DFT results

HSE06 gives Nb on Ga's site in wurtzite GaN (space group P63mc) (charge +2) (remark: from a small supercell, whose images affect the defect strongly) a shortest Nb–N distance around Nb (×4) of 1.94 angstrom and a force constant k of the Nb–N stretch (4 nearest N atoms) of 16.7 eV/Å².